1. Y2Co2CIn2 in C2/m, #12: PET-OMat-S (machine-learned potential) shear modulus (Hill average) 35.22 GPa, Young's modulus (Hill average) 92.34 GPa, Poisson's ratio (Hill average) 0.311, longitudinal speed of sound in a polycrystal 4.369 km/s, transverse speed of sound in a polycrystal 2.288 km/s, elastic Debye temperature 285.8 K
2. Sr2IrCd2 in C2/m: MACE-MPA-0 (machine-learned potential) volume 29 Å³/atom